Simulation summary

P on Ni's site in amorphous Ni60Nb40, mean over sites by PBEsol on r²SCAN geometries (remark: not checked against measurements; a learned potential made the glass; some hops differ from the host atom's; only 2 sites gave a value; sites were chosen for an easy hop of the host's atom) => solute–vacancy binding energy for an adjacent Ni vacancy (positive = attraction) 0.18 eV